DFT results

monoclinic RbYP2O7 (space group P21/c, No. 14) was studied in r2SCAN, where its ΔEf equals -2.9 eV/atom.

The (101) surface plane of orthorhombic TaSi (space group Immm, No. 71) was studied in r2SCAN, where its surface energy equals 2.9 J m⁻².

monoclinic Rb2KYF6 was studied in an estimate of Ce³⁺'s light (r2SCAN+U ΔSCF and a learned potential's force constants), where its estimated Ce³⁺ Stokes shift equals 0.42 eV and its predicted full width at half maximum of each of the two Ce³⁺ emission sub-bands at 300 K equals 256 meV.

tetragonal CaCu2Ga2 (space group P4/nmm, No. 129) was studied in r2SCAN, where its elastic shear modulus equals 27 GPa and its elastic modulus equals 72 GPa.

Within the study of a defect (r2SCAN+rVV10, against HSE06's band edges), the Pd_In defect in monoclinic ordered AgInSe1.5S0.5 (space group C2, No. 5) is found to have an E_f(defect) at EF = (EV + EC)/2 for the most favorable chemical potentials of 1.71 eV.

Within r2SCAN+rVV10, the (40-1) surface plane of monoclinic TeSe4 (space group Cc, No. 9) (remark: may be polar) is found to have a surface energy of 0.2 J m⁻².

The (110) surface plane of orthorhombic BaPbSi2O6 (space group Cmcm, No. 63) was studied in r2SCAN, where its surface energy equals 0.9 J m⁻².

langasite-type La3Ga5HfO14 was studied in r2SCAN, where its volume equals 13 Å³/atom.